DFT results

Task: estimate the transition-state theory on HSE06-D3(BJ)//r2SCAN+rVV10 result for the reaction O-H* + RuCp2 → O-Ru(C5H5)* + CpH (RuCp2 = bis(cyclopentadienyl)ruthenium) at a full inhibitor layer of (dimethylamino)trimethylsilane (bound by SiMe3(NMe2) + H* → SiC3H9* + C2H7N; 2.8 per nm²) on a-SiO2 with an OH site density of 4.1 sites/nm² (in-plane cell area 1.45 nm², pressure of the gas 10 Pa) (remark: not checked against measurements; one patch of a glass that a learned potential made; the slab has a lower form; with estimated vibrations).
Answer: Arrhenius activation energy of the reaction from the adsorbed state (250 °C) 4.16 eV, log10 of the rate constant of the reaction from the adsorbed state in s⁻¹ (250 °C) -28.5, log10 of the reverse rate constant in s⁻¹ (250 °C) 5.0 and log10 of the reaction probability per collision (250 °C) -40.5

Q: What does transition-state theory on r2SCAN+rVV10 give for the reaction N-H* + MoCl5 → N-MoCl4* + HCl at a full inhibitor layer of 2,2,6,6-tetramethyl-3,5-heptanedione (enol) (bound by Hthd + NH2* → C11H19O2* + NH3; 1.7 per nm²) on amorphous Si3N4 with 4.3 NH2 and 4.3 NH per nm² (1.16 nm² cell, gas at 10 Pa) (remark: not checked against measurements; a higher saddle may lie on the way; from a constrained structure, not a true saddle; its edge-sharing tetrahedra may be unusually reactive; its electronic state is in doubt; one patch of a glass that a learned potential made; the slab has a lower form; with estimated vibrations)?
A: The Arrhenius activation energy of the reaction from the adsorbed state (400 °C) is 1.66 eV, the log10 of the prefactor of the reaction from the adsorbed state in s⁻¹ (400 °C) is 10.5 and the log10 of the rate constant of the reaction from the adsorbed state in s⁻¹ (400 °C) is -1.9.